First-principles data

| compound | space group | system | method | remark | result | measured |
|---|---|---|---|---|---|---|
| MoAs₂ | No. 12 | +2.25% shear, axes [001] and [010] | PET-MAD-S 1.6 (machine-learned potential) | - | E(ε) − E(0) 2.289 meV/atom; shear stress 1.855 GPa | - |
| Ag₅Al | No. 189 | - | PET-OMat-S (machine-learned potential) | - | formation enthalpy -0.05 eV per atom | - |
| Cu₂PS₄ | No. 121 | - | DFT-PBEsol | - | bulk modulus 47 GPa | - |
| Mg2CdZnSe4 | R3m | - | MS0 | - | electron effective mass m* 0.16 m₀ | - |
| Mg₂CdZn₂S₅ | No. 160 | - | vdW-DF-cx | - | electron effective mass m* 0.19 m₀ | - |
| MgCdZn₃Se₅ | No. 160 | fixed MgCdZn₃S₅ cell | DFT-r2SCAN | - | average ε∞ 5.900; directionally averaged long-wavelength refractive index 2.429; birefringence n∥ − n⊥ relative to the optic axis -0.010 | - |
| In₂Al₂PAs₃ | No. 115 | biaxially strained by +1% in the (110) plane | DFT-HSE06 | without LO-TO splitting | highest Γ-point phonon frequency 375 cm-1 | - |
| RbBa₂O₆At | No. 148 | - | DFT-r2SCAN | - | lowest q = 0 optical phonon frequency ν_opt (minus sign if imaginary) 65.20 cm-1; average ε∞ 3.494; directionally averaged long-wavelength refractive index 1.869; birefringence n∥ − n⊥ relative to the optic axis -0.002 | - |
| Sc2CuAgSe4 | Cm | at 6 GPa | HISS | - | calculated direct band gap 1.989 eV | - |
| ScFePt₂ | No. 12 | - | DFT-HSE06 | - | mean density of states in a window of roughly ±0.4 eV centred on EF 0.264 states/eV per atom; spin polarisation in the vicinity of the Fermi level -43.13 %; largest local spin magnetic moment μ_spin 3.363 μ_B | - |
| IrInO₄ | No. 14 | - | DFT-r2SCAN | without LO-TO splitting | highest Γ-point phonon frequency 705 cm-1 | - |
| Sc₃Bi₂ | No. 166 | - | r2SCAN-L | - | formation enthalpy -0.48 eV per atom | - |
| HfTa₅Sn₂ | No. 115 | - | PET-OMat-S (machine-learned potential) | - | volume per atom 19.2 Å³/atom | - |
| BaSeI | No. 71 | - | DFT-r2SCAN | - | volume per atom 41.6 Å³/atom | - |
| Ba₂SmZrO₆ | No. 12 | - | DFT-PBEsol | - | magnetic moment per atom 0.40 μB/atom | - |
| MgZn₃O₄ | No. 215 | -4.5% strain along [001], no Poisson relaxation | DFT-r2SCAN | - | E(ε) − E(0) 13.38 meV/atom; uniaxial normal stress (compression negative) -7.934 GPa | - |
| LaBiO₂Br₂ | No. 99 | - | DFT-r2SCAN | - | electron effective mass m* 0.29 m₀ | - |
| MnCoNi10 | C2/m | - | MEAM (force field) | - | bulk modulus 187 GPa | - |
| Co₂Al₂Si | No. 164 | -2% [0001] uniaxial strain | DFT-PBEsol | - | lowest q = 0 optical phonon frequency ν_opt (minus sign if imaginary) 234.8 cm-1 | - |
| La₂Zn₂AsSbO₂ | No. 99 | - | GAM | - | volume per atom 21.5 Å³/atom | - |
| Li3TaO4 | C2/m | - | DFT-PBEsol | - | minimum first-shell distance around Ta 1.943 Å; d_max from Ta to its first coordination shell 2.025 Å | - |
| Al₄NAs₂P | No. 156 | - | DFT-HSE06 | - | calculated electronic band gap 0.50 eV | - |
| Mg₂C | No. 225 | biaxially strained by +2.25% in the (110) plane | DFT-r2SCAN | - | volumetric mass density 2.437 g/cm3; average nearest-neighbor distance 2.349 Å; minimum first-shell distance around Mg 2.349 Å; d_max from Mg to its first coordination shell 2.404 Å; strain along the (110) plane normal -0.889 % | unstrained Mg2C (cubic, Fm-3m): density 2.503 g/cm³ |
| La₂PtAu | No. 166 | - | DFT-r2SCAN | - | formation enthalpy -1.05 eV per atom | - |